| crystal | space group | case | method | remark | result | expt. |
|---|---|---|---|---|---|---|
| triclinic C18H4Cl4As4S4 | P-1, No. 2 | -1.5% [001] uniaxial strain | HSE06+D3(BJ) | - | calculated band gap 1.51 eV | - |
| double perovskite Cs2AgAuCl6 | I4/mmm, No. 139 | [001] axis strained by +2.4%, remaining dimensions unchanged | PBEsol | doubtful | static dielectric constant 13.5 | - |
| tetragonal Co2NiAl | P4/mmm, No. 123 | - | LDA | - | formation energy -0.29 eV per atom | - |
| tetragonal CuSnSb2 | I-42d, No. 122 | under biaxial strain of +1.5% in the (001) plane, other dimensions fixed | PBEsol | - | density of states within about 0.2 eV of the Fermi level 0.522 states/eV per atom; energy relative to the unstrained cell 4.237 meV/atom; mean in-plane stress, positive in tension 1.573 GPa | - |
| tetragonal Ir5Cu | P4/mmm, No. 123 | - | SCAN | - | density of states within about 0.2 eV of the Fermi level 0.875 states/eV per atom | - |
| hexagonal LiSr2AgP2 | P-6m2, No. 187 | - | SevenNet-0 (machine-learned potential) | - | elastic constant C44 18.11 GPa; Poisson's ratio (Hill average) 0.311; longitudinal speed of sound in a polycrystal 4.334 km/s; transverse speed of sound in a polycrystal 2.268 km/s; elastic Debye temperature 265.2 K | - |
| monoclinic Na2AuGaF6 | C2/m, No. 12 | - | HSE06 | - | lattice constant a 7.070 Å; lattice constant b 8.798 Å; lattice constant c 5.544 Å; density 4.771 g/cm³; mean distance to the nearest neighbour 1.989 Å; β of the conventional cell 120.5 ° | - |
| rhombohedral InGaAl5N7 | R3m, No. 160 | - | HSE06 | - | density 4.417 g/cm³; mean distance to the nearest neighbour 1.902 Å; lattice constant a 3.157 Å; lattice constant c 54.53 Å; mean distance from the N site to its 4 nearest neighbours 1.941 Å | - |
| triclinic Y2SnTe4 | P-1, No. 2 | ordered variant in P-1 | WC | doubtful: it includes the strain energy of another functional's geometry | formation energy -1.08 eV per atom | - |
| Y3ScGeBiSe2 | Pm | - | HSE06 | - | calculated band gap 0.00 eV | - |
| PbSn2Se3 | Immm | +1.5% biaxial strain in the (001) plane | r2SCAN | - | longest distance from Se to its first shell of neighbours 3.085 Å; strain normal to the (001) plane -1.073 % | - |
| tetragonal Ir3Co4Rh | P4mm, No. 99 | at 3 GPa | PBEsol | - | net magnetic moment 0.69 μB per atom | - |
| tetragonal AgCo4 | I4/m, No. 87 | - | PET-OMat-S (machine-learned potential) | - | volume 12.3 Å³ per atom | - |
| cubic P | Pm-3m, No. 221 | - | r2SCAN+D3(BJ) | - | density 3.648 g/cm³; mean distance to the nearest neighbour 2.416 Å; lattice constant a 2.416 Å; shortest distance from P to another atom 2.416 Å | P (yellow (white) phosphorus, I-43m): density 1.82 g/cm³ (293 K) |
| tetragonal CoPtNi2Al4 | I4mm, No. 107 | - | HSE06 | without LO-TO splitting | highest zone-center phonon frequency 374 cm⁻¹ | - |
| orthorhombic LiMoPO | Pmma, No. 51 | - | r2SCAN | - | lattice constant a 5.852 Å; lattice constant b 3.108 Å; lattice constant c 6.283 Å; density 4.356 g/cm³; mean distance to the nearest neighbour 2.058 Å; shortest distance from P to its first shell of neighbours 2.510 Å | - |